Simulation summary

Task: estimate the r2SCAN result for Ru4Al3B2 (100) (P4/mmm, No. 123) (top layer Ru2Al, then Al and, on the other side, top layer Al, then 2 B).
Answer: mean surface energy 2.41 J/m² and mean tensile surface stress averaged over directions 0.6 N/m

Task: estimate the r²SCAN+rVV10 result for the (101) surface of Hg3CdS4 (I-42m) (ending in half a plane of Hg over S, Hg, S and Cd).
Answer: surface energy 0.45 J/m2

Task: estimate the r2SCAN result for a self-trapped electron in CuZn3InS5 (P1) (remark: no self-trapped carrier was found).
Answer: trapping energy 0.00 eV

Task: estimate the HSE06 result for Sn on Zn's site in kesterite Cu2ZnSnSe4 (I-4) (remark: further charges may be stable).
Answer: zero phonon line (hole capture at charge +1) 0.56 eV, relaxation energy (hole capture at charge +1) 0.32 eV, mean phonon energy (hole capture at charge +1) 20 meV, lower bound on the Huang Rhys factor (hole capture at charge +1) 16.4 and classical barrier to nonradiative capture (hole capture at charge +1) 0.04 eV

Task: estimate the r²SCAN with HSE06 band edges result for chlorine at the oxygen position in BaZrO3 (I4/mcm, No. 140) (Wyckoff position 4a (0, 0, 0.25)) (remark: further charges may be stable).
Answer: transition level above valence band (+1/0) 4.70 eV and transition level below conduction band (+1/0) 0.00 eV

Q: What does r²SCAN with HSE06 band edges give for interstitial Li in rock-salt CaO (Fm-3m)?
A: The transition level above valence band (+1/0) is 5.27 eV and the transition level below conduction band (+1/0) is 0.04 eV.

Q: What does r²SCAN with HSE06 band edges give for a vacancy on the barium sublattice in double perovskite Ba2CaTeO6 (remark: further charges may be stable)?
A: The zero phonon line (electron capture at charge -1) is 4.19 eV, the relaxation energy (electron capture at charge -1) is 1.06 eV, the mean phonon energy (electron capture at charge -1) is 52 meV, the lower bound on the Huang Rhys factor (electron capture at charge -1) is 20.2, the classical barrier to nonradiative capture (electron capture at charge -1) is 2.31 eV and the emission peak if radiative (electron capture at charge -1) is 3.13 eV.

Q: What does r²SCAN with HSE06 band edges give for a selenium antisite on the zinc site in ZnRh2Se4 (Fd-3m, No. 227) (remark: further charges may be stable)?
A: The transition level above valence band (+2/0) is 0.20 eV and the transition level below conduction band (+2/0) is 1.13 eV.

Q: What does DD-RSH-CAM give for fluorine at the oxygen position in Rh2O3(II) (Wyckoff position 4c at (0, 0.55, 0.25))?
A: The transition level above valence band (+1/0) is 1.98 eV and the transition level below conduction band (+1/0) is 0.57 eV.

Q: What does r2SCAN give for TaCrSi (11-21) (P-62m, No. 189) (top layer 2 Si, then 2 Ta)?
A: The work function is 4.64 eV.

Task: estimate the r²SCAN with HSE06 band edges result for lanthanum at the gallium position in hexagonal GaN.
Answer: transition level above valence band (+1/0) 0.34 eV and transition level below conduction band (+1/0) 2.86 eV

Task: estimate the r2SCAN result for double perovskite Sr2LuIrO6 (010) (top layer O, then O and Sr).
Answer: tensile surface stress averaged over directions -0.3 N/m

Q: What does HSE06 give for a random mixed crystal of CdS0.114Te0.886 (F-43m, No. 216)?
A: The computed band gap is 1.52 eV.

Task: estimate the r2SCAN result for CaPdPt2O6 (131) (Cmmm, No. 65) (top layer O, then PdPt, from the bulk band edges).
Answer: electron affinity 4.26 eV

Task: estimate the r²SCAN+rVV10 with HSE06 band edges result for Mg on Zn's site in MgZnSn2As4 (I-4) (in the growth that favours it most).
Answer: formation energy with Fermi level in mid gap -0.05 eV

Q: What does r2SCAN give for the (101) surface of scheelite-type ScVO4 (I41/a) (ending in ScO over O)?
A: The surface energy is 0.94 J/m2.

Q: What does r²SCAN+rVV10 give for Bi2O2Se (C2/c)?
A: The exfoliation energy is 41.5 meV/Å², the exfoliation energy is 196 meV/atom and the exfoliation energy without relaxing the layer is 50.6 meV/Å².

Task: estimate the HSE06 result for Cl on S's site in Y2S3 (Pnma) (site 4c at 0.27 0.25 0.19).
Answer: transition level above valence band (+1/0) 1.43 eV and transition level below conduction band (+1/0) 0.02 eV

Q: What does r2SCAN give for BaPtO3 (10-10) (P63mc, No. 186) (top layer Ba, then O, from the bulk band edges)?
A: The electron affinity is 1.33 eV.

Q: What does r2SCAN give for AlVO4 (01-1) (P-1, No. 2) (top layer O, then 2 O)?
A: The filled surface states above valence top is 0.55 eV and the tensile surface stress averaged over directions is 2.3 N/m.

Task: estimate the r²SCAN+U result for SrZnNiF6 (10-11) (P-31c, No. 163) (top layer F, then F and Zn and, on the other side, top layer F, then F and Ni).
Answer: mean surface energy 0.71 J/m², filled surface states above valence top 0.36 eV, empty surface states below conduction bottom 1.12 eV and mean tensile surface stress averaged over directions 0.4 N/m

Task: estimate the r2SCAN result for Ti2NbC2 (131) (C2/c, No. 15) (top layer Ti2NbC2, then Ti2NbC2).
Answer: outer atoms move out from slab middle (C) 0.12 Å

Task: estimate the r²SCAN with HSE06 band edges result for germanium at the boron position in Ag3BO3 (R-3c, No. 167).
Answer: unpaired electrons (charge +1) 0.00, unpaired electrons (charge 0) 1 and unpaired electrons (charge -1) 0.00

Q: What does r²SCAN+rVV10 give for CsAgI2Br6 (P1)?
A: The energy above hull is 68 meV/atom, the cohesive energy is 2.09 eV/atom, the density is 4.42 g/cm³ and the formation energy with spin-orbit coupling is -0.512 eV/atom.